Calculated properties

At the rev-vdW-DF2 level, an ordered monolayer of the amine C18H39N (R-NH2 → RNH2*, R = octadecyl) on pristine Cu(100) (grafting density 5.26 molecules/nm², 2 per simulation cell) (remark: this kind of calculation missed its lab check; not every molecule is bonded to the surface) shows a film thickness from the topmost atom of the uncoated substrate to the topmost atom of the monolayer, ignoring hydrogen of 23.2 Å.